{"formula": "gaseous As4", "case": "name: tetraarsenic", "xc": "ωB97X-D3(BJ)", "As-As bond length [Å]": 2.392}